Computed values

According to DFT (PBEsol), TiNbMg intermetallic (#44) has a formation energy of 0.20 eV/atom.

At the mBEEF level, SrRuZn (P-6m2) shows a formation energy of 0.24 eV/atom.

According to DFT (r2SCAN), Mg7Ga intermetallic (#187) has a formation energy of -0.02 eV/atom.

At the hybrid DFT (HSE06) level, Cd2ZnBe3S4Se2 (#1) shows a formation energy of -0.94 eV/atom.

According to DFT (PBEsol), Ni9Cu2Ag (C2/m) (remark: doubtful: it relaxed to a cell whose proportions differ from the given one's by over 8%) has a formation energy of 0.08 eV/atom.

According to hybrid DFT (HSE06), Nb2RuAl3 (P63/mmc) (remark: doubtful: it includes the strain energy of another functional's geometry) has a formation energy of -0.57 eV/atom.

At the DFT (r2SCAN) level, Na2LiSe3 (sodium lithium selenide) (#8) shows a formation energy of -0.95 eV/atom.

According to DFT (r2SCAN), Ba2SrP2O6 (C2/m) has a formation energy of -2.50 eV/atom.